Simulation summary

Au2Zn2Al in P2/c
functional: r²SCAN
density of states within about 0.4 eV of the Fermi level: 0.276 states/eV per atom

BaSr₂CaS₄ in Cmmm
functional: GAM
calculated band gap: 2.57 eV

MnAu2Zn in Fm-3m, (110) surface, 8.9 Å film
functional: GGA-PBEsol
remark: doubtful
spin polarisation near the Fermi level: -20.97 %

Sr₂Au₃Zn₄Al in C222, Hg on the Au site (5-fold site), substitution level 1/9
functional: GGA-PBEsol
lattice constant a: 5.989 Å
lattice constant b: 6.037 Å
lattice constant c: 11.35 Å
mean distance from the doped site to its 5 nearest neighbours: 2.702 Å
change in volume per atom: 0.802 %

SrCa2Al in P4/mmm, (110) surface, 10.7 Å film
functional: HSE
work function: 2.74 eV

Ba₂Zn₃In₄Sn in P4̄m2, Sr on the Ba site, 25% Sr doping
functional: r²SCAN
remark: doubtful: the k-mesh, or the interpolation on it, may be too coarse
change in volume per atom: -1.919 %

Pd₅Zn₄Al in P4/mmm, (110) surface plane, film thickness 4.4 Å
functional: HSE
density of states within about 0.2 eV of the Fermi level: 0.341 states/eV per atom

antifluorite Mg₂C, Rh on the Mg site, 2.5% Rh doping
functional: r²SCAN
remark: doubtful: the cell's symmetry or starting geometry may have kept it from a lower structure
net spin moment of the cell: 3 μB
largest spin moment on one atom: 1.229 μB

TaSiTe in P4/nmm, Se substituting for Te, 1 in 8
functional: optB88-vdW
density of states within about 0.4 eV of the Fermi level: 0.431 states/eV per atom

Ag₄CuIn in Amm2, (010) surface plane, film thickness 4.4 Å
functional: HSE
work function: 4.19 eV

CoCrP2 in P21/m
functional: r²SCAN
lattice constant a: 5.170 Å
lattice constant b: 3.105 Å
lattice constant c: 5.796 Å
β of the conventional cell: 90.39 °

SrMgAuAg in R3m, (112̄0) surface plane, film thickness 11.7 Å
functional: r²SCAN
density of states within about 0.2 eV of the Fermi level: 0.380 states/eV per atom

TaTi9Rh6 in Cm, far pair
functional: PET-OMAD-S (machine-learned potential)
interaction energy of the pair (negative for attraction): -0.586 eV

MgRh₃In₂ in Cmmm, (010) surface plane, film thickness 13.4 Å
functional: PBEsol+DMFT
largest lasting moment of a d shell in the paramagnet: 0.061 μB
largest instantaneous moment of a d shell: 1.113 μB
mass enhancement of the quasiparticles: 1.134

AuCuF6 in P21/c
functional: GGA-PBEsol
shear modulus (Hill average): 18.93 GPa
Young's modulus (Hill average): 46.27 GPa
Poisson's ratio (Hill average): 0.222
longitudinal speed of sound in a polycrystal: 3.113 km/s
transverse speed of sound in a polycrystal: 1.861 km/s
elastic Debye temperature: 253.1 K

Hf₆IrSb₂ in P31m, Bi on the Sb site, substitution level 1/6
functional: r²SCAN+SOC
remark: doubtful: it includes the strain energy of another functional's geometry
substitution energy: 1.17 eV

Ca2Au4SO7 in C2, far pair
functional: vdW-DF3-opt1
remark: doubtful: it includes the strain energy of another functional's geometry
interaction energy of the pair (negative for attraction): 0.110 eV

Pb₃S₂Te in P1̄, I on the Te site, substitution level 1/4
functional: r²SCAN
remark: doubtful
substitution energy: 0.21 eV

Na₂ZrTeO₆ in R3̄, (112̄0) surface plane, film thickness 5.5 Å
functional: OFR2
calculated smallest direct gap: 2.702 eV

CuCNS in P6₃mc, Te on the S site, substitution level 1/8
functional: HSE
remark: doubtful: it includes the strain energy of another functional's geometry
substitution energy: 0.92 eV

ScCoCuIn in F4̄3m, neutral Co-on-Sc antisite, 32-atom supercell
functional: r²SCAN
mean outward shift of the defect site's first shell of neighbours: -0.159 Å
largest shift of a host atom: 0.173 Å

IrCo in R3̄m
functional: r²SCAN
formation energy: 0.07 eV/atom

AgTlO₂ in R3̄m
functional: AM05
density of states within about 0.4 eV of the Fermi level: 0.296 states/eV per atom

TiCoSi in P-62m, Bi substituting for Co, 1 in 9
functional: r²SCAN
density of states within about 0.4 eV of the Fermi level: 0.630 states/eV per atom

Nb5Pd2 in I4/mmm, neutral C interstitial, 35-atom cell, Nb-rich
functional: GGA-PBEsol
formation energy: -0.42 eV

LiCaBi in Pnma
functional: HSE12s
calculated band gap: 1.03 eV

ZrAuZn2 in Fm-3m, (110) surface, 9.0 Å film
functional: r²SCAN
work function: 4.28 eV

WMo2CrN4 in P-6m2
functional: PET-OMat-S (machine-learned potential)
bulk modulus: 304 GPa

MgAuZn2 in I-4m2, (100) surface, 6.1 Å film
functional: GGA-PBEsol
work function: 4.11 eV

InGa3Se4 in Pmm2, Sb substituting for Se (site 2 of 4), 1 in 16
functional: HSE12
remark: doubtful
calculated widest gap near the Fermi level: 1.169 eV
net spin moment of the cell: 0.000 μB
largest spin moment on one atom: 0.000 μB

Sr₄GaBi in C2/c, Ge on the Bi site, substitution level 1/4
functional: HSE
density of states within about 0.4 eV of the Fermi level: 0.528 states/eV per atom

Sr₂Cu₄ZnSi₃ in C222, Ga on the Si site (4-fold site), substitution level 1/9
functional: HSE
remark: doubtful: it includes the strain energy of another functional's geometry
substitution energy: -0.14 eV